Simulation summary

When Pd3SnTe (space group No. 26) is calculated with r2SCAN, the ΔHf is -0.38 eV/atom.